Computed values

- ferroelectric orthorhombic HfO2, Zr at the Hf position adjacent to Si at the Hf position, charge +1, spin 1/2, about C1 symmetry, nucleus: O with 1 Si at 1.87 Å and 2 Hf at 2.10 to 2.23 Å, 2.22 Å from the atom with the most spin: r²SCAN on HSE06 geometries (remark: the electron may be partly the host's own) ¹⁷O quadrupole coupling constant -3.36 MHz, atomic spin population (Voronoi partitioning) 0.276 electrons